compound	symmetry	system	theory	result
tetragonal ThCeO₄	No. 141	-	DFT-HSE06	net spin moment 0.00 μ_B/atom
Cs9K3B24O40Br4	R3m	(02-21) surface	DFT-r2SCAN	specific surface energy 0.41 J m-2
orthorhombic Li₂Cs₂SeS	No. 51	-	DFT-HSE06	formation enthalpy -1.28 eV per atom
monoclinic Pt₁₇ZnS₃₆	No. 10	-	HSE06+D3	site magnetic moment (max.) 0.19 Bohr magnetons; magnetic polarization J 0.01 T
β-gallium(III) selenide	No. 9	-	DFT-HSE06	hole Fermi surface complexity factor (HSE06) 1.7; hole mass mh along the lowest-mass direction with the HSE06 hybrid functional 0.27 mₑ; largest principal hole effective mass (HSE06) 3.22 mₑ; minimum vertical separation between the two highest valence bands near the VBM (HSE06) 0.19 eV; assured HSE06 complexity factor for holes 1.7; assured m*_DOS,h (HSE06) 0.88 mₑ
tetragonal Au₂Co₂Ti₃	No. 139	treated as non-magnetic	DFT-r2SCAN	D_calc 10.62 g/cc; cohesive energy (E_coh) 4.59 eV per atom; DOS at EF 1.094 per eV per atom
monoclinic BiIn₃Te	No. 11	(100) surface plane	r2SCAN+rVV10	specific surface energy 0.39 J m-2
monoclinic La₂SiC	No. 11	-	DFT-r2SCAN	net spin moment 0.00 μ_B/atom